We ran PBE+U on Ti2GeO6 (C2, #5) and found that its conduction-band effective mass is 1.99 m0. We ran DFT (r2SCAN) on a (10-10)-oriented surface of Ag3In (P-3m1, #164) (10.4 Å thin film) and found that its density of states within about 0.2 eV of the Fermi energy is 0.285 states/eV per atom. When Ge7Si3 (R3m, #160) is calculated with GFN1-xTB (tight binding), the elastic stiffness c33 is 135.3 GPa and the elastic stiffness c44 is 34.08 GPa. When a (010)-oriented surface of modderite (cobalt arsenide) (5.2 Å thin film) is calculated with MACE-MPA-0 (machine-learned potential), the specific surface energy is 1.22 J/m2. In experiments on TiSi2 (Fddd), the work function is 4 eV (approximate mid-value of reported values). When the (001) surface of C54 TiSi2 (Fddd) (4.3 Å film) is calculated with DFT-PBEsol, the electron work function is 4.05 eV. We ran hybrid DFT (HSE06) on a sheet of Pb4SeS3 and found that its calculated VBM–CBM gap is 2.74 eV. When VMoN2 (P-3m1, #164) is calculated with PET-OMAD-S (machine-learned potential), the average volume per atom is 9.1 Å³ per atom. We ran DFT-PBE on SnGe7 (P-43m, #215) and found that its lattice parameter a is 5.882 angstrom. When iron palladium (FePd) (R-3m, #166) is calculated with PET-OMat-S (machine-learned potential), the enthalpy of formation is 0.00 eV per atom. We ran DFT-PBEsol on a neutral nitrogen monovacancy in Sr2BN2Br (R-3m, #166) (24 atoms per supercell) and found that its average outward displacement of the defect's nearest neighbors is -0.162 angstrom and its maximum host-atom displacement is 0.180 angstrom. We ran DFT-PBEsol on a chlorine substitutional on sulfur (site 2 of 2) in Cd3S2Se (P3m1, #156) (substitution level 1/8) and found that its substitution energy is 0.41 eV. We ran r2SCAN+rVV10 on a neutral Mo vacancy (site 1 of 3) in NbMo3As4 (Pm) (under -1% of biaxial strain in the (001) plane (on the ordered crystal's own axes), 32-atom cell, from the pure elements) (remark: doubtful: it includes the strain energy of another functional's geometry) and found that its formation enthalpy is 0.75 eV. When Li2TaNbO6 (R3) is calculated with DFT-PBEsol, the elastic-constant Debye temperature TD is 543.5 K. We ran DFT-PBEsol on In2GaAl3P3As3 (Cm, #8) and found that its ρ is 4.168 g cm⁻³, its mean nearest-neighbour (NN) spacing is 2.415 angstrom, its lattice parameter a is 6.991 angstrom, its lattice parameter b is 12.11 angstrom, its unit cell dimension c is 6.968 angstrom and its lattice angle β of the conventional cell is 109.5 °. When a neutral O vacancy (site 5 of 6) in MgZn2O3 (P3m1) (36-atom cell) is calculated with DFT-PBEsol, the average outward displacement of the defect's nearest neighbors is -0.216 angstrom and the maximum host-atom displacement is 0.316 angstrom. We ran HSE06@PBE on the (100) surface of Pb5Se4Te (C2/m) (12.6 Å film) and found that its calculated VBM–CBM gap is 1.11 eV.